Calculated properties

Q: What does r2SCAN with HSE06 band edges give for substitutional chromium on the titanium site in tetragonal PbTiO$_3$ (remark: this method missed its lab check on levels)?
A: The zero-phonon energy for electron capture at a centre of charge 0 is 1.73 eV, the E$_{rel}$ (e⁻ capture at q = 0) is 1.02 eV, the mean phonon energy E$_{ph}$ for capture of an electron by the 0 charge state is 73 meV, the classical electron capture barrier for charge state 0 is 0.12 eV and the emission FWHM at 300 K for electron capture in charge state 0 is 0.68 eV.

Task: estimate the DD-RSH-CAM result for interstitial P in 2H-MoS2 (space group P63/mmc) (remark: a lower state may be missing; this method missed its lab check on levels).
Answer: zero-phonon energy for electron capture at a centre of charge 0 1.27 eV, E$_{rel}$ (e⁻ capture at q = 0) 0.08 eV, mean phonon energy E$_{ph}$ for capture of an electron by the 0 charge state 45 meV, lower limit of the Huang-Rhys parameter for electron capture at q = 0 1.8, classical electron capture barrier for charge state 0 4.46 eV and emission peak energy for radiative electron capture in charge state 0 1.19 eV